DFT results

Q: What does r2SCAN give for an In atom (bonded to 6 O at 2.14 to 2.43 Å) in amorphous indium zinc oxide with an atomic In:Zn ratio of 5:1 (defect-free, melt-quenched sample 1) (remark: such values missed their lab check, which had only other elements; a learned potential made the glass)?
A: The ¹¹⁵In quadrupolar coupling constant C_Q is -194 MHz and the asymmetry η_Q of the quadrupole coupling tensor is 0.48.

Q: What does LAK on r2SCAN geometries give for an In atom (bonded to 6 O; 2.45 Å from the defect) at an O vacancy holding one H (charge +1; as H on metal; the missing O was bonded to 3 In and 1 Zn; nearest metals In at 1.9 Å, In at 2.5 Å, Zn at 2.6 Å, In at 2.7 Å and In at 3.3 Å) in amorphous 2:1:1 indium-gallium-zinc oxide (remark: such values missed their lab check, which had only other elements; a learned potential made the glass; includes a lasting rearrangement of the glass)?
A: The ¹¹⁵In quadrupolar coupling constant C_Q is -276 MHz.

Task: estimate the LAK on r2SCAN geometries result for an In atom (bonded to 5 O at 2.00 to 2.15 Å) in a-InGaZnO4 at a low density of 5.53 g/cm³ (defect-free, melt-quenched sample 6) (remark: such values missed their lab check, which had only other elements; a learned potential made the glass).
Answer: ¹¹⁵In quadrupolar coupling constant C_Q 170 MHz

Task: estimate the r2SCAN result for an In atom (bonded to 6 O; 2.60 Å from the defect) at interstitial H (charge +1; as a hydroxyl; nearest metals In at 2.6 Å, In at 2.6 Å, Ga at 2.7 Å, In at 3.1 Å and Zn at 3.2 Å) in amorphous In-Ga-Zn oxide (In:Ga:Zn = 10:1:1) (remark: such values missed their lab check, which had only other elements; a learned potential made the glass).
Answer: ¹¹⁵In quadrupolar coupling constant C_Q 147 MHz and asymmetry η_Q of the quadrupole coupling tensor 0.54

Q: What does HSE06 on r2SCAN geometries give for an In atom (bonded to 6 O; 3.99 Å from the defect) at an O vacancy holding one H (charge +1; as H on metal; the missing O was bonded to 2 In and 1 Ga; nearest metals In at 2.0 Å, In at 2.2 Å, Ga at 2.9 Å, In at 3.3 Å and In at 3.9 Å) in amorphous In-Ga-Zn oxide (In:Ga:Zn = 4:1:1) (remark: such values missed their lab check, which had only other elements; a learned potential made the glass; includes a lasting rearrangement of the glass)?
A: The ¹¹⁵In quadrupolar coupling constant C_Q is 127 MHz.

Task: estimate the HSE06 on r2SCAN geometries result for an In atom (bonded to 5 O; 3.36 Å from the defect) at interstitial H (charge +1; as a hydroxyl; nearest metals Zn at 2.3 Å, Zn at 2.6 Å, Zn at 2.7 Å, In at 2.8 Å and In at 2.8 Å) in amorphous 4:2:3 indium-gallium-zinc oxide (remark: such values missed their lab check, which had only other elements; a learned potential made the glass; the sign means little, as η is near 1).
Answer: ¹¹⁵In quadrupolar coupling constant C_Q 204 MHz

Q: What does HSE06 on r2SCAN geometries give for an In atom (bonded to 6 O at 2.07 to 2.39 Å) in amorphous In-Zn oxide (In:Zn = 1:1) (defect-free, quenched sample 4) (remark: such values missed their lab check, which had only other elements; a learned potential made the glass)?
A: The ¹¹⁵In quadrupolar coupling constant C_Q is -271 MHz.

Task: estimate the r2SCAN result for an In atom (neighbours O at 2.04, 2.11, 2.22 and 2.23 Å; H at 1.84 Å; nearest metal In at 3.14 Å; 1.84 Å from the defect) at an O vacancy holding one H (charge -1; as H on metal; the missing O was bonded to 2 In, 1 Ga and 1 Zn; nearest metals In at 1.8 Å, In at 1.9 Å, In at 2.7 Å, In at 3.3 Å and Ga at 3.6 Å) in amorphous 5:1:3 indium-gallium-zinc oxide (remark: such values missed their lab check, which had only other elements; a learned potential made the glass; it may ionize in a larger cell; metals trap two of the electrons, and in HSE06 such forms are almost never as stable as charge +1).
Answer: ¹¹⁵In quadrupolar coupling constant C_Q 275 MHz and asymmetry η_Q of the quadrupole coupling tensor 0.57

Q: What does HSE06 on r2SCAN geometries give for an In atom (neighbours O at 2.06, 2.10, 2.13 and 2.17 Å; H at 1.85 Å; nearest metal Ga at 3.10 Å; 1.85 Å from the defect) at an O vacancy holding one H (charge +1; as H on metal; the missing O was bonded to 2 In and 1 Zn; nearest metals In at 1.9 Å, In at 2.2 Å, Zn at 3.0 Å, Ga at 3.2 Å and In at 3.7 Å) in amorphous 3:1:1 indium-gallium-zinc oxide (remark: such values missed their lab check, which had only other elements; a learned potential made the glass; includes a lasting rearrangement of the glass)?
A: The ¹¹⁵In quadrupolar coupling constant C_Q is 137 MHz and the asymmetry η_Q of the quadrupole coupling tensor is 0.80.

Task: estimate the HSE06 on r2SCAN geometries result for an In atom (bonded to 4 O and 1 H; to 5 O without the defect; 1.94 Å from the defect) at an O vacancy holding one H (charge +1; as H on metal; the missing O was bonded to 2 In and 1 Ga; nearest metals Ga at 1.7 Å, In at 2.1 Å, In at 2.8 Å, Ga at 3.1 Å and Ga at 3.2 Å) in amorphous In-Ga oxide (In:Ga = 1:1) (remark: such values missed their lab check, which had only other elements; a learned potential made the glass).
Answer: ¹¹⁵In quadrupolar coupling constant C_Q 187 MHz

Q: What does r2SCAN with semicore states give for an In atom (bonded to 6 O at 2.09 to 2.24 Å) in amorphous indium gallium oxide with an atomic In:Ga ratio of 1:2 (defect-free, melt-quenched sample 1) (remark: such values missed their lab check, which had only other elements; a learned potential made the glass)?
A: The ¹¹⁵In quadrupolar coupling constant C_Q is 187 MHz.

Task: estimate the LAK on r2SCAN geometries result for an In atom (bonded to 5 O; to 6 O without the defect; 2.63 Å from the defect) at an O vacancy (charge 0; the missing O was bonded to 1 In, 1 Ga and 2 Zn; nearest metals Ga at 1.7 Å, Zn at 1.8 Å, Zn at 1.9 Å, In at 2.6 Å and Ga at 3.3 Å) in amorphous In-Ga-Zn oxide (In:Ga:Zn = 3:1:2) (remark: such values missed their lab check, which had only other elements; a learned potential made the glass).
Answer: ¹¹⁵In quadrupolar coupling constant C_Q 211 MHz

Q: What does LAK on r2SCAN geometries give for an In atom (with a share of the trapped electrons; neighbours O at 2.12, 2.15, 2.19 and 2.29 Å; nearest metal Ga at 2.53 Å; 1.76 Å from the defect) at an O vacancy holding one H (charge -1; as H on metal; the missing O was bonded to 1 In, 2 Ga and 1 Zn; nearest metals Ga at 1.6 Å, In at 1.8 Å, Ga at 2.1 Å, Zn at 2.6 Å and Zn at 3.6 Å) in amorphous In-Ga-Zn oxide (In:Ga:Zn = 1:2:1) (remark: such values missed their lab check, which had only other elements; a learned potential made the glass; metals trap two of the electrons, and in HSE06 such forms are almost never as stable as charge +1)?
A: The ¹¹⁵In quadrupolar coupling constant C_Q is -270 MHz and the asymmetry η_Q of the quadrupole coupling tensor is 0.74.

Task: estimate the HSE06 on r2SCAN geometries result for an In atom (bonded to 5 O; to 6 O without the defect; 2.40 Å from the defect) at an O vacancy (charge +2; the missing O was bonded to 1 In, 1 Ga and 1 Zn; nearest metals In at 2.4 Å, Zn at 2.4 Å, Ga at 3.2 Å, Ga at 3.3 Å and In at 3.4 Å) in amorphous 1:3:2 indium-gallium-zinc oxide (remark: such values missed their lab check, which had only other elements; a learned potential made the glass; includes a lasting rearrangement of the glass).
Answer: ¹¹⁵In quadrupolar coupling constant C_Q -160 MHz

Q: What does LAK on r2SCAN geometries give for an In atom (bonded to 4 O; to 5 O without the defect; 3.06 Å from the defect) at an O vacancy holding two H (charge +2; as one H on metal and a hydroxyl; the missing O was bonded to 1 In, 1 Ga and 2 Zn; nearest metals Ga at 1.9 Å, Zn at 2.0 Å, Zn at 2.2 Å, In at 3.1 Å and Ga at 3.5 Å) in amorphous 1:3:6 indium-gallium-zinc oxide (remark: such values missed their lab check, which had only other elements; a learned potential made the glass; the sign means little, as η is near 1)?
A: The ¹¹⁵In quadrupolar coupling constant C_Q is -328 MHz.

Q: What does LAK on r2SCAN geometries give for an In atom (bonded to 6 O; 3.30 Å from the defect) at an O vacancy holding two H (charge 0; as two H on metals; the missing O was bonded to 1 In and 2 Zn; nearest metals Zn at 2.2 Å, In at 2.2 Å, Zn at 2.4 Å, In at 2.9 Å and Zn at 3.2 Å) in amorphous 2:1:3 indium-gallium-zinc oxide (remark: such values missed their lab check, which had only other elements; a learned potential made the glass)?
A: The ¹¹⁵In quadrupolar coupling constant C_Q is -146 MHz.